First-principles data

formula, space group, system, theory, result
Nb2Co, "I4/mcm, no. 140", -, DFT (LDA), calculated band gap 0.00 eV
Zn4SbPN6, Cm, -, WC, formation energy -0.31 eV per atom
BaMnRhP2, I-4m2, "neutral P-on-Mn antisite, 25-atom cell", DFT-PBEsol, mean outward shift of the defect site's first shell of neighbours 0.248 Å; largest shift of a host atom 0.254 Å
Sr4RuFe3O12, "P4/mmm, no. 123", -, DFT-r2SCAN, lattice constant a 5.488 Å; lattice constant c 7.753 Å
Cd4Hg2S3Se3, "Pmm2, no. 25", "neutral vacant Cd site (Va_Cd) (site 4 of 4), 24 atoms per supercell", DFT (LDA), calculated widest gap near the Fermi level 0.428 eV; calculated gap between filled and empty levels 0.000 eV
Rb2NiS2, "Immm, no. 71", "(100)-oriented surface, 10.3 Å thick layer", HISS, electron affinity 1.32 eV
NaAlSe2, "I-42d, no. 122", -, DFT-PBEsol, elastic Debye temperature 189.1 K
Mo3Ru2Ni, "P-6m2, no. 187", "neutral vacant Ni site (Va_Ni), 54-site supercell, all Δμ = 0 relative to the elemental phases", DFT-PBEsol, formation energy 2.13 eV